First-principles data

Task: estimate the r²SCAN molecular dynamics result for the recoil ejection of GeH2 from the surface of Si0.5Ge0.5(100)-(2×1):H surface (initially one H per dimer atom) with HF added at a coverage of 1.6 nm⁻² (kick along the outward normal to the group GeH2 as a whole, which has 1 Ge-Ge and 1 Ge-Si bonds to the surface and whose Ge lies 1.34 Å below the highest atom, 1.22 nm² cell at 0 K, one trajectory after a recoil of 5.498 eV).
Answer: rise of the GeH2 (at 14.8 fs) 0.54 Å, rise of the GeH2 (at 29.8 fs) 1.02 Å, rise of the GeH2 (at 49.3 fs) 1.5 Å, rise of the GeH2 (at 80.8 fs) 2.01 Å and rise of the GeH2 (at 131.8 fs) 2.51 Å

Q: What does r²SCAN+rVV10 + SOC give for a free-standing 1T-HfSe2 monolayer with one Hf atom replaced by vanadium (remark: such values missed their lab check)?
A: The transition level above valence band (-1/-2) is 0.86 eV, the transition level below conduction band (-1/-2) is -0.08 eV and the transition level relative to the vacuum level (-1/-2) is -4.85 eV.

Q: What does r2SCAN give for an O atom (bonded to 3 Ga; 3.48 Å from the defect) at an O vacancy (charge +2; the missing O was bonded to 3 Ga; nearest metals Ga at 2.2 Å, Ga at 2.3 Å, Ga at 2.7 Å, Ga at 3.3 Å and Ga at 3.8 Å) in amorphous Ga2O3 (remark: not checked against measurements; a learned potential made the glass; without the cell's charged background, about 0.2 eV higher per unit of positive charge; with the core hole its sign may differ)?
A: The initial-state O 1s binding-energy shift (relative to its element's mean in the defect-free film) is 0.22 eV and the initial-state O 1s binding-energy shift (relative to the same atom without the defect) is -0.03 eV.

Q: What does r2SCAN give for Pca2₁ ZrO2 with La on 3.12% and Ta on 3.12% of the cation sites (stress-free, one quasi-random Zr30LaTaO64 cell) (remark: not checked against measurements)?
A: The Hill bulk modulus is 196 GPa and the Hill shear modulus is 102 GPa.